compound; space group; case; functional; remark; result
Co2CuNi3; P-3m1; on the lattice of Ti3Co2Cu; MS1; -; calculated band gap 0.00 eV
Br2ClSi; C2/m; -; BEEF-vdW; -; mean atomic volume 36.2 A^3/atom
Ag2AsO8PSr2; Amm2; -; SOGGA11; doubtful: it includes the strain energy of another functional's geometry; enthalpy of mixing ΔH_mix from the Cmcm end members SrAgAsO4 and SrAgPO4 4.073 meV/atom
TiNbMg; Imm2; -; DFT-LDA; doubtful: it includes the strain energy of another functional's geometry; enthalpy of formation 0.21 eV atom⁻¹
Cr4Ru; I4/m; -1% biaxial strain in the (001) plane; DFT (PBEsol); -; "density of electronic states g(E) within roughly 0.2 eV on either side of the Fermi level 1.135 states/eV per atom; strain energy 3.835 meV/atom; average in-plane normal stress (+ tensile, − compressive) -5.294 GPa"
CSSc2; R3m; +2% biaxial strain in the (0001) plane, other dimensions held; TASK; -; calculated band gap 0.76 eV
AlCa2O6Ta; Fm-3m; -; hybrid DFT (HSE06); -; "calculated E_g^dir 5.244 eV; hole effective mass (harmonic mean over directions) 1.097 m_0"
NbRuIrCu; Pmmm; -; DFT (PBEsol); -; intrinsic resistivity at 300 K 23.2 micro-ohm cm